- Zr2MoC3 (Immm): r2SCAN mass density 7.25 g/cm^3, formation energy ΔE_cp relative to the most competing phases 107 meV per atom, cohesive energy per atom 7.26 eV atom⁻¹, DOS at the Fermi level 0.34 per eV per atom
- open-framework Si (Si24): r2SCAN mass density 2.15 g/cm^3, formation energy ΔE_cp relative to the most competing phases 110 meV per atom, cohesive energy per atom 4.56 eV atom⁻¹ [observed: density = 2.163 g/cm³ (Si24); Si (Fd-3m): cohesive energy = 450 kJ/mol (heat of vaporisation)]
- Cd₃Sb₂O₈ (C2/m): r2SCAN mass density 6.61 g/cm^3, formation energy ΔE_cp relative to the most competing phases 57 meV per atom, cohesive energy per atom 3.83 eV atom⁻¹
- K11Bi5O11 (Cm): r²SCAN+rVV10 mass density 4.67 g/cm^3, cohesive energy per atom 3.41 eV atom⁻¹
- Tl₅AgS₈ (P4̄): r²SCAN+rVV10 mass density 6.31 g/cm^3, cohesive energy per atom 2.99 eV atom⁻¹
- β-VO(PO4) (Pnma): r²SCAN+U mass density 3.23 g/cm^3, formation energy ΔE_cp relative to the most competing phases -64 meV per atom
- SiC₂N₂O₆F₆ (P3̄m1): r²SCAN+rVV10 mass density 1.62 g/cm^3, formation energy ΔE_cp relative to the most competing phases 64 meV per atom, cohesive energy per atom 4.71 eV atom⁻¹
- NiPtS₂ (Pmmm): r2SCAN mass density 7.71 g/cm^3, formation energy ΔE_cp relative to the most competing phases 25 meV per atom, cohesive energy per atom 4.55 eV atom⁻¹
- CaHgTi₂O₆ (R3): r2SCAN mass density 6.28 g/cm^3, formation energy ΔE_cp relative to the most competing phases 49 meV per atom, cohesive energy per atom 5.65 eV atom⁻¹
- AgCuB₂Se₄ (P222₁): r2SCAN mass density 5.86 g/cm^3, formation energy ΔE_cp relative to the most competing phases 61 meV per atom, cohesive energy per atom 3.80 eV atom⁻¹
- LiCa2Mg3 (R-3m): r2SCAN mass density 1.58 g/cm^3, formation energy ΔE_cp relative to the most competing phases -1 meV per atom, cohesive energy per atom 1.92 eV atom⁻¹, DOS at the Fermi level 0.64 per eV per atom
- Ra₄Ba₄PtHf₇O₂₄ (P3̄m1): r²SCAN+rVV10 mass density 9.13 g/cm^3, formation energy ΔE_cp relative to the most competing phases 15 meV per atom, cohesive energy per atom 6.86 eV atom⁻¹
- In8SbAs7 (F-43m): r²SCAN+rVV10 mass density 5.62 g/cm^3, formation energy ΔE_cp relative to the most competing phases 12 meV per atom, cohesive energy per atom 3.17 eV atom⁻¹, DOS at the Fermi level 0.00 per eV per atom
- CdZn₃Ni₄Pd₂Pt₂O₁₆ (C2): r²SCAN+U mass density 7.46 g/cm^3, formation energy ΔE_cp relative to the most competing phases 5 meV per atom
- LiAl3B8 (P6/mmm): r2SCAN mass density 2.82 g/cm^3, formation energy ΔE_cp relative to the most competing phases 34 meV per atom, cohesive energy per atom 5.29 eV atom⁻¹, DOS at the Fermi level 0.12 per eV per atom
- ordered Hf₀.₅Ti₀.₅N (R3̄m): r2SCAN mass density 9.96 g/cm^3, formation energy ΔE_cp relative to the most competing phases 40 meV per atom, cohesive energy per atom 7.07 eV atom⁻¹, DOS at the Fermi level 0.39 per eV per atom